1. PtSrO3(10-11) surface (R-3), film thickness 9.2 Å: MS1 E_vac − E_VBM 4.93 eV
2. ordered Ba0.5Ca1.5Ge(110) surface (Pmc21), film thickness 8.6 Å: DFT-HSE06 E_vac − E_VBM 2.53 eV
3. Ba2SeTe (Pmmn), (100) surface, 11.9 Å film: DFT-r2SCAN E_vac − E_VBM 4.02 eV
4. elpasolite-type AlNaCs2F6(110) surface, film thickness 6.1 Å: BEEF-vdW E_vac − E_VBM 7.05 eV
5. Zn2CuP2O8(001) surface (P-1), film thickness 6.1 Å: DFT-PBEsol E_vac − E_VBM 7.25 eV
6. BiInS (C2/m), freestanding sheet, 5-layer stack: HSE06+D3 E_vac − E_VBM 5.10 eV
7. orthorhombic KCNS(010) surface, film thickness 13.1 Å: DFT-PBEsol E_vac − E_VBM 5.96 eV
8. MgHgS2 (Pna21), (010) surface, 8.1 Å film: AM05 E_vac − E_VBM 6.10 eV
9. N2SI2 (P21/c), sheet, 1 layer: r²SCAN+D3(BJ) E_vac − E_VBM 5.73 eV
10. thallium fluoride(010) surface (Pmmn), film thickness 17.8 Å: DFT-PBEsol E_vac − E_VBM 5.31 eV
11. Al2SiSe(110) surface (I-42d), film thickness 4.0 Å: DFT-HSE06 E_vac − E_VBM 5.60 eV
12. MgB2S4(101) surface (I4/m), film thickness 12.3 Å: HISS E_vac − E_VBM 7.18 eV
13. Fr2Se (Fm-3m), (110) surface, 6.0 Å film: DFT-r2SCAN E_vac − E_VBM 2.93 eV
14. K2HSBr(010) surface (P21/m), film thickness 12.0 Å: mBEEF E_vac − E_VBM 5.25 eV
15. Ga2Cs2As2O(110) surface (C2/m), film thickness 11.4 Å: DFT-PBEsol E_vac − E_VBM 3.11 eV
16. CaSrNCl(11-20) surface (R3m), film thickness 11.2 Å: DFT-r2SCAN E_vac − E_VBM 2.73 eV
17. SnPbSSe(010) surface (Cm), film thickness 6.3 Å: DFT (LDA) E_vac − E_VBM 4.74 eV
18. indium antimonide(101) surface (P42/mnm), film thickness 12.0 Å: GAM E_vac − E_VBM 4.60 eV; vs lab value: InSb (F-43m): ionisation energy 4.77 eV (photothreshold)
19. double perovskite OsScCa2O6(010) surface, film thickness 11.2 Å: DFT-r2SCAN (remark: not the ground state) E_vac − E_VBM 4.93 eV
20. AlGa2P3(010) surface (Cc), film thickness 11.6 Å: DFT (LDA) E_vac − E_VBM 5.54 eV
21. double perovskite WNiCa2O6(010) surface, film thickness 8.3 Å: HSEsol E_vac − E_VBM 6.45 eV
22. InGeTe3 (P-31m), freestanding sheet, 2-layer stack: DFT-r2SCAN E_vac − E_VBM 5.47 eV
23. cesium hexafluoroplatinate(IV) (P-3m1), (11-20) facet, film thickness 9.3 Å: DFT (LDA) E_vac − E_VBM 6.23 eV
24. AgKCsSb(110) surface (Ama2), film thickness 10.2 Å: r²SCAN+D3(BJ) E_vac − E_VBM 2.01 eV
25. CdCu2SiS2Te2(110) surface (Fmm2), film thickness 14.4 Å: DFT-r2SCAN E_vac − E_VBM 5.18 eV
26. ordered Cd0.2Zn0.8S0.4Se0.6(100) surface (Imm2), film thickness 5.9 Å: DFT-PBEsol E_vac − E_VBM 5.68 eV
27. InClBr2 (C2), sheet, 3 layers: DFT-r2SCAN E_vac − E_VBM 7.75 eV
28. ordered In0.75Ga0.25Se0.75S0.25 (Pm), freestanding sheet, 2-layer stack: DFT (LDA) (remark: doubtful) E_vac − E_VBM 5.65 eV
29. magnesium pyrovanadate(110) surface (C2/m), film thickness 10.1 Å: DFT-PBEsol E_vac − E_VBM 7.47 eV
30. SrTeF6(100) surface (C2/m), film thickness 8.9 Å: DFT (LDA) E_vac − E_VBM 7.80 eV
31. VBaF6(11-20) surface (R-3m), film thickness 3.7 Å: DFT-PBEsol E_vac − E_VBM 5.26 eV
32. dittmarite-type KH2MnPO5(100) surface, film thickness 11.3 Å: DFT-HSE06 (remark: not the ground state) E_vac − E_VBM 5.81 eV